According to r2SCAN, the (211) surface of TiC (titanium carbide) in Fm3̄m (15.9 Å slab, relaxed in the 1×1 cell, a cut that shares one atomic plane's atoms between the two sides, with C outermost on one side and Ti on the other, on the side cut with C outermost, for the outermost C atom) (remark: may depend on the slab's thickness; r2SCAN probably overstates the clean faces' magnetism; the clean faces are a reconstruction, which may need heat to form) has a z − z_bulk (z along the outward surface normal) of -0.32 Å, an in-plane displacement from the bulk position of 1.82 Å, a q_Bader of -0.77 e, a nearest-neighbor C-C distance of 1.286 Å and a magnetic moment on the atom of 0.00 μB.
At the r²SCAN+rVV10 level, the (010) surface of P (phosphorus) in Cmce (black-phosphorus-type structure, axes a < c < b, 16.0 Å slab, relaxed in the 1×1 cell, cut between atomic planes 3.22 Å apart, for the outermost P atom) shows a z − z_bulk (z along the outward surface normal) of 0.00 Å, an in-plane displacement from the bulk position of 0.00 Å, a q_Bader of 0.00 e and a nearest-neighbor P-P distance of 2.208 Å.
According to PBEsol, a kink in the [011]-oriented step on the (100) surface of Al (aluminum) in Fm3̄m (non-reconstructed (29 5̄ 3) vicinal slab, 11.4 Å kink separation, 10.3 Å terrace width, mean for 8-coordinate aluminum atoms counting bonds up to 3.41 Å) has an outward relaxation perpendicular to the vicinal surface relative to the bulk-terminated position of -0.01 Å and a mean bond-length relaxation (d − d_bulk)/d_bulk of 0.0 %.
At the r2SCAN level, a (100)-oriented Pt₃Ti surface in Pm3̄m (L1₂, asymmetric 15.7 Å slab, p(1×1) relaxed, cleavage between layers spaced 1.96 Å, mixed Pt/Ti and pure Pt terminations, outermost Pt atom of the Pt-terminated face) shows a z − z_bulk (z along the outward surface normal) of -0.11 Å, an in-plane displacement from the bulk position of 0.00 Å, a q_Bader of -0.39 e and a nearest Pt–Ti separation of 2.607 Å.
At the r2SCAN level, the (101) surface of PdSi (palladium monosilicide) in Pnma (MnP prototype, axis order b < a < c, 16.5-Å slab, 1×1 relaxation cell, cleavage between planes spaced 0.85 Å, Si termination on both surfaces, Si at a depth of 0.23 Å below the outermost atom) shows a z − z_bulk (z along the outward surface normal) of 0.01 Å, an in-plane displacement from the bulk position of 0.00 Å, a q_Bader of 0.58 e and a nearest Si–Pd separation of 2.434 Å.
At the r2SCAN level, the (101̄0) surface of BeO (beryllium oxide) in P6₃mc (wurtzite-type slab 18.7 Å thick, 1×1 in-plane cell, positions relaxed, sliced where the plane spacing is 1.56 Å, top and bottom each ending in Be and O, values for O 2.32 Å under the highest surface atom) shows a z − z_bulk (z along the outward surface normal) of -0.04 Å, an in-plane displacement from the bulk position of 0.01 Å, a q_Bader of -1.73 e and a nearest O–Be separation of 1.605 Å.
According to PBEsol, the surface step with line direction [010] on the (100) plane of W (tungsten) in Im3̄m (11-fold coordinated W atom (neighbors within 3.28 Å) on the stepped (501) surface with 7.9 Å wide terraces and unreconstructed single-layer steps) has an outward relaxation perpendicular to the vicinal surface relative to the bulk-terminated position of 0.01 Å, a mean bond-length relaxation (d − d_bulk)/d_bulk of -1.0 % and a centre of gravity of the occupied d states referenced to the Fermi energy of -2.56 eV.
At the PBEsol level, the close-packed step with a triangular microfacet (type B) between (111) terraces of Ni (nickel) in Fm3̄m (unreconstructed monolayer-high step modeled by a (775) vicinal slab with 13.4 Å terraces, site-averaged over Ni having 9 neighbors within a radius of 2.94 Å) shows an outward relaxation perpendicular to the vicinal surface relative to the bulk-terminated position of -0.03 Å, a mean bond-length relaxation (d − d_bulk)/d_bulk of -0.6 %, a centre of gravity of the occupied d states referenced to the Fermi energy of -1.82 eV and a magnetic moment on the atom of 0.68 μB.